Calculated properties

Compound & Method & Magnetization M [μB per atom] \\
\hline
keatite (silicon(IV) oxide) & r²SCAN+rVV10 & 0.00 \\